We ran HSE06+D3(BJ) on a (001) film of Se (about 11 Å thick, with S for the outermost Se) and found that its workfunction is 4.84 eV.

We ran DFT-LDA on the (1 0 1) surface of TaCo4Al5 intermetallic in #123 (t_film = 5.6 Å) and found that its workfunction is 4.35 eV.

When the (1 1 0) surface of SrLaAgIn intermetallic in #216 (t_film = 5.5 Å) is calculated with HSEsol+SOC, the workfunction is 2.96 eV.

When the (10-10) surface of Cu11Al intermetallic in #189 (t_film = 3.8 Å) is calculated with BEEF-vdW, the workfunction is 4.56 eV.

We ran DFT (PBEsol) on the (11-20) surface of LaZrNi2Ge2 in P-3m1 (6.3 Å film) and found that its workfunction is 3.92 eV.

When the (1 0 0) surface of LaAg2Al2 intermetallic in #129 (t_film = 6.6 Å) is calculated with DFT (PBEsol), the workfunction is 3.67 eV.

We ran r2SCAN meta-GGA on the (11-20) surface of TaTiSi2 (tantalum titanium silicide) in #166 (t_film = 5.4 Å) and found that its workfunction is 4.52 eV.

We ran AM05 on the (0 1 0) surface of TiNb2Mo3 intermetallic in #38 (t_film = 6.8 Å) and found that its workfunction is 4.25 eV.